DFT results

- amorphous InGaZnO4 of low density (5.53 g/cm³), O atom (bonded to 1 In, 1 Ga and 2 Zn; 2.81 Å from the defect) at interstitial H (charge -1; as H on metal; nearest metals Zn at 1.6 Å, Zn at 1.7 Å, Zn at 2.5 Å, Zn at 2.9 Å and Zn at 3.1 Å): r²SCAN (remark: not checked against measurements; a learned potential made the glass; usually not the lowest form at this charge; includes a lasting rearrangement of the glass; without the cell's charged background, about 0.2 eV higher per unit of positive charge; with the core hole its sign may differ) initial-state O 1s binding-energy shift (relative to its element's mean in the defect-free film) 0.49 eV, initial-state O 1s binding-energy shift (relative to the same atom without the defect) -0.14 eV